{"compound": "monoclinic K4ZnO2(O2)", "space_group": "C2/m, #12", "method": "r2SCAN meta-GGA", "formation energy [eV/atom]": -1.3}
{"compound": "tetragonal LiBaTeF", "space_group": "P4/nmm, #129", "method": "r²SCAN+rVV10", "formation energy [eV/atom]": -2.6}
{"compound": "rhombohedral Ca7Mg5Te4O24", "space_group": "R3, #146", "method": "r2SCAN meta-GGA", "formation energy [eV/atom]": -2.5}
{"compound": "monoclinic CsAsO2", "space_group": "Cc, #9", "method": "r²SCAN+rVV10", "formation energy [eV/atom]": -1.6}
{"compound": "orthorhombic ZnBe4SeS4", "space_group": "Imm2, #44", "method": "HSE06 hybrid DFT", "formation energy [eV/atom]": -1.1}
{"compound": "rhombohedral CrF3 (chromium fluoride)", "space_group": "R-3c, #167", "method": "r²SCAN+U", "formation energy [eV/atom]": -3.0, "lab value": "formation enthalpy = -265.2 kcal/mol (298 K)"}
{"compound": "orthorhombic LiCa2NF2", "space_group": "Immm, #71", "method": "r2SCAN meta-GGA", "formation energy [eV/atom]": -2.5}
{"compound": "PbInBr3", "space_group": "Cmcm", "method": "r2SCAN meta-GGA", "formation energy [eV/atom]": -0.9}
{"compound": "orthorhombic GaBF4", "space_group": "Pbcn, #60", "method": "r²SCAN+rVV10", "formation energy [eV/atom]": -2.6}
{"compound": "orthorhombic LaPtGe2 (lanthanum platinum germanide)", "space_group": "Cmcm, #63", "method": "r2SCAN meta-GGA", "formation energy [eV/atom]": -1.0}
{"compound": "monoclinic YCo3O6 (yttrium cobalt oxide)", "space_group": "C2/m, #12", "method": "r2SCAN meta-GGA", "formation energy [eV/atom]": -2.0}
{"compound": "Cu3NbSe3S", "space_group": "R3m", "method": "r²SCAN+rVV10", "formation energy [eV/atom]": -0.6}
{"compound": "orthorhombic PtBeZn intermetallic", "space_group": "Cmcm, #63", "method": "r2SCAN meta-GGA", "formation energy [eV/atom]": -0.5}
{"compound": "orthorhombic Be2BrF3", "space_group": "Ima2, #46", "method": "r2SCAN meta-GGA", "formation energy [eV/atom]": -2.9}
{"compound": "cubic CaPb3Br8 (calcium lead bromide)", "space_group": "P-43m, #215", "method": "r²SCAN+rVV10", "formation energy [eV/atom]": -1.3}
{"compound": "orthorhombic Ca2C (calcium carbide)", "space_group": "Pnma, #62", "method": "r2SCAN meta-GGA", "formation energy [eV/atom]": 0.3}